Computed values

In$_{2}$Ti (No. 65) | r²SCAN+SOC | density of states within about 0.2 eV of the Fermi level 0.466 states/eV per atom
AuKTe$_{2}$ (No. 127) | DFT (r2SCAN) (remark: doubtful) | hole mass (harmonic mean over directions) 1.166 m_e